DFT results

Calculations on Co3(AsO4)2 in P-1 with r2SCAN+U yield an average discharge voltage to a 1.5 V cutoff vs. Li metal of 2.65 V, a gravimetric Li capacity (1.5 V lower cut-off) of 354 mAh/g, a volume change on Li uptake down to 1.5 V of 25 % and a share of the capacity that could be charge-compensated by complete reduction of cobalt of 100 %.
With r2SCAN+rVV10, we obtain for Sn3(PO4)P in P3 an average discharge voltage to a 1.5 V cutoff vs. Li metal of 2.59 V, a gravimetric Li capacity (1.5 V lower cut-off) of 167 mAh/g, a volume change on Li uptake down to 1.5 V of 6 % and a share of the capacity that could be charge-compensated by complete reduction of tin of 0.00 %.
With r2SCAN+rVV10, we obtain for alpha-SnO in P4/nmm an average discharge voltage to a 1.5 V cutoff vs. Li metal of 1.95 V, a gravimetric Li capacity (1.5 V lower cut-off) of 133 mAh/g, a volume change on Li uptake down to 1.5 V of 24 % and a share of the capacity that could be charge-compensated by complete reduction of tin of 100 %.
Calculations on β-Co2As2O7 in C2/m with r2SCAN+U yield an average discharge voltage to a 1.5 V cutoff vs. Li metal of 2.75 V, a gravimetric Li capacity (1.5 V lower cut-off) of 371 mAh/g, a volume change on Li uptake down to 1.5 V of 32 % and a share of the capacity that could be charge-compensated by complete reduction of cobalt of 76 %.
Calculations on CrVO4-type FePO4 with r2SCAN+U yield an average discharge voltage to a 1.5 V cutoff vs. Li metal of 2.71 V, a gravimetric Li capacity (1.5 V lower cut-off) of 533 mAh/g, a volume change on Li uptake down to 1.5 V of 36 % and a share of the capacity that could be charge-compensated by complete reduction of iron of 100 %.
With r2SCAN+rVV10, we obtain for Sn2(PO4)Cl in P21 an average discharge voltage to a 1.5 V cutoff vs. Li metal of 2.52 V, a gravimetric Li capacity (1.5 V lower cut-off) of 291 mAh/g, a volume change on Li uptake down to 1.5 V of 24 % and a share of the capacity that could be charge-compensated by complete reduction of tin of 100 %.
With DFT (r2SCAN), we obtain for SnPO3Cl3 in C2/m an average discharge voltage to a 1.5 V cutoff vs. Li metal of 2.74 V, a gravimetric Li capacity (1.5 V lower cut-off) of 463 mAh/g, a volume change on Li uptake down to 1.5 V of 15 % and a share of the capacity that could be charge-compensated by complete reduction of tin of 76 %.
Calculations on FeTaO4 in I41md with r2SCAN+U yield an average discharge voltage to a 1.5 V cutoff vs. Li metal of 2.24 V, a gravimetric Li capacity (1.5 V lower cut-off) of 267 mAh/g, a volume change on Li uptake down to 1.5 V of 29 % and a share of the capacity that could be charge-compensated by complete reduction of iron of 100 %.
Calculations on Fe2P3O10Cl in C2 with DFT (r2SCAN) yield an average discharge voltage to a 1.5 V cutoff vs. Li metal of 2.73 V, a gravimetric Li capacity (1.5 V lower cut-off) of 569 mAh/g, a volume change on Li uptake down to 1.5 V of 3 % and a share of the capacity that could be charge-compensated by complete reduction of iron of 71 %.
With DFT (r2SCAN), we obtain for Al3Sn2F17 in Cm an average discharge voltage to a 1.5 V cutoff vs. Li metal of 3.15 V, a gravimetric Li capacity (1.5 V lower cut-off) of 334 mAh/g and a volume change on Li uptake down to 1.5 V of 11 %.
With DFT (r2SCAN), we obtain for PbAlF7 in P21 an average discharge voltage to a 1.5 V cutoff vs. Li metal of 3.83 V, a gravimetric Li capacity (1.5 V lower cut-off) of 292 mAh/g and a volume change on Li uptake down to 1.5 V of 32 %.
With r2SCAN+U, we obtain for NaMg2Cr2F14 in C2/m an average discharge voltage to a 1.5 V cutoff vs. Li metal of 3.29 V, a gravimetric Li capacity (1.5 V lower cut-off) of 546 mAh/g and a volume change on Li uptake down to 1.5 V of -7 %.